Simulation summary

PBE gives zinc-site copper (CuZn) in a sheet of MgZnCl$_4$ (16.7% Cu doping) a valence band maximum below the vacuum level of 7.03 eV.